First-principles data

Compound; Symmetry; Case; Theory; Remark; Surface energy per unit area [J/m2]
monoclinic Be₄₉C₁₇N₁₀; Cm, No. 8; (001) slab; DFT-r2SCAN; -; 1.28
cubic Sc₄Cu₃Ag; Im-3m, No. 229; (211) slab; DFT-r2SCAN; -; 1.49
tetragonal Ti₂OsIr₂Ge₂; I-42d, No. 122; (103) slab; DFT-r2SCAN; may be polar; 2.21
Ta2O5; Fm-3m; (210) surface; DFT-r2SCAN; -; 0.58
SrNd3Os4Si12; Imm2; (201) surface; DFT-r2SCAN; -; 1.47
Ra6AgS5; Cmcm; (151) surface; r2SCAN+rVV10; -; 0.52
monoclinic Hf₃Au₄Sn₄; Cm, No. 8; (40-1) slab; DFT-r2SCAN; may be polar; 1.30
cubic barium titanium oxide; -; (100) slab; r2SCAN+rVV10; -; 1.36
hexagonal InHf₃N₂; P6₃/mmc, No. 194; (20-23) slab; DFT-r2SCAN; -; 1.78
rhombohedral CoCrO₃; R3c, No. 161; (0001) slab; DFT-r2SCAN; -; 1.81
orthorhombic Zn₄In; Cmcm, No. 63; (110) slab; DFT-r2SCAN; -; 0.56
trigonal Ca₃In₂Te₄; P-3m1, No. 164; (0001) slab; DFT-r2SCAN; -; 0.20
orthorhombic Nb₃Co₃CuInSn₂; Imm2, No. 44; (010) slab, no spin; DFT-r2SCAN; may be polar; 2.03
cubic zinc orthoperiodate (Zn₅I₂O₁₂); Pn-3, No. 201; (211) slab; DFT-r2SCAN; may be polar; 1.12
orthorhombic Y₃NbO₇; C222₁, No. 20; (101) slab; DFT-r2SCAN; -; 0.87
triclinic lutetium tritelluride (LuTe₃); P-1, No. 2; (001) slab; r2SCAN+D4; -; 0.09
BaSnO3; P63/mmc; (10-11) surface; DFT-r2SCAN; may be polar; 1.41
orthorhombic Sr₂NiBi; Pnma, No. 62; (011) slab; DFT-PBEsol; -; 0.62
monoclinic Li₃Pr₂(BO₃)₃; P2₁/c, No. 14; (001) slab; DFT-r2SCAN; -; 1.05
Li3Cd2Zn2NbS8; P-4; (001) surface; DFT-r2SCAN; -; 0.40
Sc2TaN3; Pnma; (203) surface; DFT-r2SCAN; -; 1.53
monoclinic Pd₂GeSi; P2₁/m, No. 11; (001) slab; DFT-r2SCAN; -; 1.12
triclinic Rh₅Bi₈; P-1, No. 2; (1-10) slab; r2SCAN+rVV10; -; 0.83
orthorhombic Zr₂Mn₂FeAl; Cmcm, No. 63; (130) slab; DFT-r2SCAN; -; 1.94
triclinic Ni₃Ga₂Al; P1, No. 1; (010) slab, no spin; DFT-r2SCAN; -; 1.66
orthorhombic TiRu₃O₈; Immm, No. 71; (010) slab; DFT-r2SCAN; -; 1.00
monoclinic Ge₂MoO₆; P2₁/c, No. 14; (10-1) slab; r2SCAN+U; -; 1.19
hexagonal La₅Ge₃; P6₃/mcm, No. 193; (11-22) slab; DFT-r2SCAN; -; 0.83
RbW3Te3; P63/m; (10-10) surface; r2SCAN+rVV10; -; 0.28
MoFeSn; F-43m; (100) surface, no spin; DFT-r2SCAN; may be polar; 2.52
monoclinic La₃Si₂O; C2/c, No. 15; (111) slab; DFT-r2SCAN; -; 0.77
orthorhombic Ti₃GeN; Cmcm, No. 63; (130) slab; DFT-r2SCAN; -; 1.71